Computed values

| formula | symmetry | system | theory | remark | result |
|---|---|---|---|---|---|
| 2H-aluminum nitride | - | germanium-on-aluminum substitution, charge -1, atom: Al with 5 N at 1.95 to 2.05 Å, 4.7 Å from the defect | HSE06 ΔSCF on r²SCAN geometries | such values missed their lab check, which had only other elements | EB(Al 2p) − EB(Al 2p, perfect crystal) -0.77 eV |
| the reaction CO2* → CO* + O* on Si-terminated NbSi2(10-12) | - | - | r²SCAN+rVV10//rev-vdW-DF2 | the same calculation in rev-vdW-DF2 missed its lab check | Ea,app (from the gas-phase reactant) -0.49 eV |
| monoclinic hafnium oxide | #14 | pair made of an oxygen monovacancy and a hafnium monovacancy, charge -2, on the O site with 3 Hf at 2.04 to 2.14 Å, atom: Hf with 6 O at 1.92 to 2.25 Å, 2.3 Å from the defect | r²SCAN ΔSCF | such values missed their lab check, which had only other elements; the frozen core may make Hf's shifts 10 to 20% too large | EB(Hf 4f) − EB(Hf 4f, perfect crystal) -0.46 eV; Hf 4f initial-state CLS vs. defect-free bulk -0.47 eV; core-hole screening component of the hafnium 4f XPS chemical shift vs. the defect-free crystal 0.01 eV |
| copper dialuminide (CuAl2) | #140 | (1 1 0) surface plane, outer planes as cut: Al/Al2/Al/Cu2 at depths of 0.0/1.4/2.7/3.5 Å, axes: 6.0 × 6.0 × 4.9 Å | RPBE//rev-vdW-DF2 | not checked against measurements | workfunction 4.15 eV |
| gas-phase ion-pair formation e⁻ + MoCpH(CO)3 → MoH(CO)3⁺ + Cp⁻ + e⁻ | - | - | PBE0-D3(BJ)//ωB97X-D3(BJ) | not checked against measurements | 0 K thermochemical threshold energy 10.44 eV |
| AlCl4 adsorbed on Al-terminated Al3Ti(110) | - | - | rev-vdW-DF2 | some starts fell apart, so it may be short-lived | net adsorbate charge (Bader partitioning of the electron density) -2.08 e; ΔΦ upon adsorption (1 adsorbate per 1.4 nm²) 0.50 eV; highest adsorbate normal-mode frequency (harmonic approximation) 290 cm^-1 |
| silicon-I | - | pair made of an interstitial carbon atom and gold on a lattice site, charge -2, spin 1/2, about Cs symmetry, nucleus: Si with 1 C at 1.82 Å, 3 Si at 2.34 to 2.49 Å and 1 Au at 2.52 Å, 1.82 Å from the atom with the most spin | HSE | the isotropic part lacks core polarization | weakest principal silicon-29 hyperfine coupling 27.9 MHz; median-magnitude eigenvalue of A(²⁹Si) 29.8 MHz; ²⁹Si principal hyperfine coupling constant of largest magnitude 30.9 MHz |
| CuAu-ordered AlAs2Ga | - | ruthenium-on-aluminum substitution, alloy with an ordered atomic arrangement | HSE | - | closest ruthenium–arsenic distance, charge state -2 2.43 Å; displacement of Ru from the lattice site in charge state -2 0.01 Å |